We ran PET-OMat-S+D3(BJ) (machine-learned potential) on Be2AsI (P3m1) and found that its shear modulus (Hill average) is 19.15 GPa, its Young's modulus (Hill average) is 49.04 GPa, its elastic constant C11 is 120.4 GPa, its elastic constant C12 is 47.96 GPa, its elastic constant C13 is 12.48 GPa and its elastic constant C33 is 32.06 GPa.